Formula	Symmetry	Theory	Valence-band separation E_v1 − E_v2 [eV]
C5H6OS	P212121	r2SCAN+rVV10	0.00
Cs2AgBiF6	Fm-3m	DFT (r2SCAN)	0.49